Computed values

[r2SCAN meta-GGA] intermetallic Y3Ni2Sn2 (Immm), 119Sn Mössbauer parameters: isomer shift against CaSnO3 or SnO2 (Sn) = 1.72 mm/s, quadrupole splitting (Sn) = -0.41 mm/s, field gradient Vzz (Sn) = 4.96 ×10²¹ V/m², field gradient's asymmetry (Sn) = 0.12
[r2SCAN+rVV10] thallium tin iodide Tl2SnI4 (Cmmm), 119Sn Mössbauer parameters: isomer shift against CaSnO3 or SnO2 (Sn) = 4.07 mm/s, quadrupole splitting (Sn) = -0.06 mm/s, field gradient Vzz (Sn) = 0.70 ×10²¹ V/m², field gradient's asymmetry (Sn) = 0.08
[r2SCAN+rVV10] PbSnGeBr6 (P42nm), 119Sn Mössbauer parameters: isomer shift against CaSnO3 or SnO2 (Sn) = 4.18 mm/s, quadrupole splitting (Sn) = 0.16 mm/s, field gradient Vzz (Sn) = -1.84 ×10²¹ V/m², field gradient's asymmetry (Sn) = 0.34
[r2SCAN meta-GGA] sodium tin iridium sulfide Na2SnIr2S6 (C2/m), 119Sn Mössbauer parameters: isomer shift against CaSnO3 or SnO2 (Sn) = 1.74 mm/s, quadrupole splitting (Sn) = -0.78 mm/s, field gradient Vzz (Sn) = 9.14 ×10²¹ V/m², field gradient's asymmetry (Sn) = 0.42
[r2SCAN meta-GGA] BaPd2SnSb (P4/nmm), 119Sn Mössbauer spectrum: isomer shift against CaSnO3 or SnO2 (Sn) = 1.96 mm/s, quadrupole splitting (Sn) = 1.11 mm/s, field gradient Vzz (Sn) = -13.4 ×10²¹ V/m², field gradient's asymmetry (Sn) = 0.00
[r2SCAN meta-GGA] lithium indium tin oxide LiInSnO4 (Imma), 119Sn Mössbauer parameters: isomer shift against CaSnO3 or SnO2 (Sn) = 0.28 mm/s, quadrupole splitting (Sn) = 0.61 mm/s, field gradient Vzz (Sn) = -6.46 ×10²¹ V/m², field gradient's asymmetry (Sn) = 0.97
[r2SCAN meta-GGA] Co3SnN (Fd-3m), 119Sn Mössbauer spectrum: isomer shift against CaSnO3 or SnO2 (Sn) = 1.89 mm/s, quadrupole splitting (Sn) = -3.16 mm/s, field gradient Vzz (Sn) = 38.1 ×10²¹ V/m², field gradient's asymmetry (Sn) = 0.04
[r2SCAN meta-GGA] intermetallic In3Ga8Sn (R3m), 119Sn Mössbauer parameters: isomer shift against CaSnO3 or SnO2 (Sn) = 3.02 mm/s, quadrupole splitting (Sn) = -0.10 mm/s, field gradient Vzz (Sn) = 1.15 ×10²¹ V/m², field gradient's asymmetry (Sn) = 0.00
[r2SCAN+rVV10] K2USn2S6 (C2/m), 119Sn Mössbauer spectrum: isomer shift against CaSnO3 or SnO2 (Sn) = 3.68 mm/s, quadrupole splitting (Sn) = -0.20 mm/s, field gradient Vzz (Sn) = 2.37 ×10²¹ V/m², field gradient's asymmetry (Sn) = 0.34
[r2SCAN meta-GGA] intermetallic Nb3InSn (P21/m), 119Sn Mössbauer parameters: isomer shift against CaSnO3 or SnO2 (Sn) = 1.66 mm/s, quadrupole splitting (Sn) = 1.20 mm/s, field gradient Vzz (Sn) = -12.7 ×10²¹ V/m², field gradient's asymmetry (Sn) = 0.94
[r2SCAN meta-GGA] intermetallic Ba2AgSn (Fm-3m), 119Sn Mössbauer parameters: isomer shift against CaSnO3 or SnO2 (Sn) = 2.11 mm/s, quadrupole splitting (Sn) = 0.00 mm/s
[r2SCAN+rVV10] lead tin selenide Pb5SnSe6 (C2/m), 119Sn Mössbauer parameters: isomer shift against CaSnO3 or SnO2 (Sn) = 3.78 mm/s, quadrupole splitting (Sn) = -0.01 mm/s, field gradient Vzz (Sn) = 0.163 ×10²¹ V/m², field gradient's asymmetry (Sn) = 0.11
[r2SCAN+rVV10] potassium neptunium tin selenide K3NpSn2Se6 (C2/m), 119Sn Mössbauer parameters: isomer shift against CaSnO3 or SnO2 (Sn) = 3.36 mm/s, quadrupole splitting (Sn) = 0.05 mm/s, field gradient Vzz (Sn) = -0.57 ×10²¹ V/m², field gradient's asymmetry (Sn) = 0.14
[r2SCAN+rVV10] indium tin sulfide InSnS3 (P-31m), 119Sn Mössbauer parameters: isomer shift against CaSnO3 or SnO2 (Sn) = 1.61 mm/s, quadrupole splitting (Sn) = 0.99 mm/s, field gradient Vzz (Sn) = -12.0 ×10²¹ V/m², field gradient's asymmetry (Sn) = 0.00
[r2SCAN meta-GGA] intermetallic Rh4Pt3Sn (C2/m), 119Sn Mössbauer parameters: isomer shift against CaSnO3 or SnO2 (Sn) = 1.18 mm/s, quadrupole splitting (Sn) = 0.32 mm/s, field gradient Vzz (Sn) = -3.85 ×10²¹ V/m², field gradient's asymmetry (Sn) = 0.16
[r2SCAN meta-GGA] Pb4Sn3WO13 (R3m), 119Sn Mössbauer spectrum: isomer shift against CaSnO3 or SnO2 (Sn) = 0.09 mm/s, quadrupole splitting (Sn) = -0.88 mm/s, field gradient Vzz (Sn) = 10.6 ×10²¹ V/m², field gradient's asymmetry (Sn) = 0.16